{"compound": "Zr4Mn3Fe3Si2", "space_group": "P-6m2", "system": "(11-20) slab", "method": "r2SCAN", "surface energy per unit area [J m-2]": 2.04}
{"compound": "In4Se5", "space_group": "Pbcm", "method": "r2SCAN+rVV10", "net magnetization [μ_B/atom]": 0.00}
{"compound": "Y2NiZn", "space_group": "Amm2", "method": "r2SCAN", "net magnetization [μ_B/atom]": 0.00}
{"compound": "Ba2Hf2Si3O12", "space_group": "P213", "method": "r2SCAN", "net magnetization [μ_B/atom]": 0.00}
{"compound": "ordered Mg0.5Zn0.5GaAlTeSe3", "space_group": "C2", "method": "HSE06", "computed E_gap [eV]": 2.58}
{"compound": "Sr2TaN3", "space_group": "Cmc21", "system": "(100) surface", "method": "r2SCAN", "remark": "on (100), next to N and Sr", "DFT-r2SCAN reaction barrier for H2 dissociation from the adsorbed molecular precursor [eV]": 0.01, "H2 dissociation TS energy (r2SCAN) [eV]": -0.11, "EFS(H2 dissociation, adjacent fragments, r²SCAN) [eV]": -0.61}
{"compound": "Fe6AlSb3", "space_group": "P63/m", "method": "r2SCAN", "enthalpy of formation [eV per atom]": 0.06}
{"compound": "ordered CuAlTe1.5S0.5", "space_group": "C2", "system": "(101) slab", "method": "r2SCAN+rVV10", "ionization potential [eV]": 5.17}
{"compound": "Ga5Cr3O12", "space_group": "P21/m", "system": "(012) surface", "method": "r2SCAN+U", "ionization potential [eV]": 5.42}
{"compound": "MnCo2Si3", "space_group": "Cmmm", "method": "r2SCAN", "modulus of rigidity [GPa]": 96, "Young's modulus [GPa]": 254}
{"compound": "Zr3Ni6Be2", "space_group": "Im-3m", "system": "(100) slab, spin-paired calculation", "method": "r2SCAN", "surface energy per unit area [J m-2]": 2.29}
{"compound": "MnIrTe4", "space_group": "P-3m1", "method": "PBEsol", "net magnetization [μ_B/atom]": 0.00}